First-principles data

Compound, Symmetry, System, Functional, Remark, "r_min(Ar–O), charge state q = +2 [Å]", "r_min(Ar–O), charge state q = 0 [Å]", "r_min(Ar–O), charge state q = -1 [Å]"
HZO, P-1, "argon in an interstitial position (Ar(i)), an ordered alloy", HSE06 hybrid DFT, this charge state isn't settled, 2.48, 2.35, 2.39